1. NiAlGe (F-43m, #216): mBEEF density of states within about 0.2 eV of the Fermi level 0.321 states/eV per atom, mean Fermi velocity 9.474 10⁵ m/s
2. Cr8Ir (I4/mmm, #139), +3% uniaxial strain along [001]: r2SCAN volume 11.8 Å³ per atom